V6Ga2C [I4/mmm], (101) surface, 4.4 Å film by SevenNet-l3i5 (machine-learned potential) -> γ_surf 1.98 J/m^2
YPd2Au8 (100) surface [C2/m, no. 12], 21.6 Å thick film by r²SCAN+rVV10+SOC (remark: doubtful: it includes the strain energy of another functional's geometry) -> γ_surf 1.55 J/m^2
YScGe2 (010) surface [Pmc21, no. 26], 11.1 Å thick film by SOGGA (remark: doubtful: it includes the strain energy of another functional's geometry) -> γ_surf 1.68 J/m^2
ordered CdS0.6Se0.2Te0.2 (010) surface [Imm2, no. 44], 4.3 Å thick film by BEEF-vdW (remark: doubtful: it includes the strain energy of another functional's geometry) -> γ_surf 0.29 J/m^2
Ba2HgPSb (100) surface [P21/m, no. 11], 7.6 Å thick film by LDA (remark: doubtful: it includes the strain energy of another functional's geometry) -> γ_surf 0.38 J/m^2
GaO (001) surface [P41212, no. 92], 13.5 Å thick film by vdW-DF (remark: doubtful: it includes the strain energy of another functional's geometry) -> γ_surf 1.44 J/m^2
In5N2PAs2 (100) surface [Imm2, no. 44], 7.8 Å thick film by mBEEF (remark: doubtful: it includes the strain energy of another functional's geometry) -> γ_surf 0.51 J/m^2
Ti5WGe2Si2 [Cmmm], (010) surface, 4.4 Å film by HISS (remark: doubtful: it includes the strain energy of another functional's geometry) -> γ_surf 1.35 J/m^2
Ba2Ir3O8 (110) surface [C2/m, no. 12], 16.7 Å thick film by r2SCAN -> γ_surf 0.81 J/m^2
Ti2Fe (110) surface [I4/mmm, no. 139], 12.5 Å thick film by MACE-MPA-0 (machine-learned potential) -> γ_surf 1.91 J/m^2
Cu2CdSiS4 [I-42m], (100) surface, 5.4 Å film by r²SCAN+SOC -> γ_surf 0.82 J/m^2
Hf4GaSnN2 (11-20) surface [P-6m2, no. 187], 8.0 Å thick film by r2SCAN -> γ_surf 1.74 J/m^2
SrY2F8 (001) surface [C2, no. 5], 10.3 Å thick film by r²SCAN+SOC (remark: doubtful: it includes the strain energy of another functional's geometry) -> γ_surf 0.62 J/m^2
Pd2CuSn4 (10-11) surface [R-3m, no. 166], 11.0 Å thick film by SOGGA (remark: doubtful: it includes the strain energy of another functional's geometry) -> γ_surf 0.86 J/m^2
Ti2CoGa (110) surface [P4/mmm, no. 123], 9.8 Å thick film by r²SCAN+rVV10 -> γ_surf 2.00 J/m^2
CsHgTlCl6 [P312], (11-20) surface, 13.7 Å film by PBEsol -> γ_surf 0.09 J/m^2